Calculated properties

When RhPdAs (rhodium palladium arsenide) (#189) (+2% [0001] uniaxial strain) is calculated with r²SCAN, the average volume per atom is 15.0 Å3/atom. When beta-O (#166) is calculated with r²SCAN+D3(BJ)+SOC, the largest local spin magnetic moment μ$_{spin}$ is 0.833 μB and the largest absolute orbital contribution to an atom's magnetic moment is 0.000 μB. When Au4SrAs2 (R-3m) is calculated with r²SCAN, the heat of formation is -0.35 eV per atom. When MgTa$_{2}$O$_{6}$ (magnesium tantalum oxide) (#136) (-3% [110] uniaxial strain) is calculated with r²SCAN, the effective mass of electrons is 1.42 m0. When ordered Ga$_{0.5}$Al$_{0.5}$Sb (#160) is calculated with r²SCAN, the D$_{calc}$ is 4.834 g/cm³, the average nearest-neighbor distance ⟨d$_{NN}$⟩ is 2.663 angstrom, the a-axis length is 4.358 angstrom, the c-axis lattice parameter is 42.63 angstrom and the mean bond length between the Sb site and its 4 nearest neighbours is 2.667 angstrom. When Sc2Au (I4/mmm) is calculated with MS1, the heat of formation is -0.60 eV per atom. When Ba$_{2}$SrAlO (barium strontium aluminum oxide) (#123) (constrained to the Ba$_{2}$SrInO lattice) is calculated with HSE06, the C33 is 60.24 GPa, the C44 is 27.39 GPa, the Poisson's ratio (Hill) is 0.229, the longitudinal wave velocity of the polycrystalline aggregate is 3.753 km/s, the transverse sound velocity v$_{t}$ of the polycrystalline aggregate is 2.224 km/s and the θ$_{D}$^el is 231.3 K. When TiTa$_{2}$Ge$_{2}$ (titanium tantalum germanide) (#127) is calculated with rMS-RPBEl, the calculated bandgap is 0.00 eV.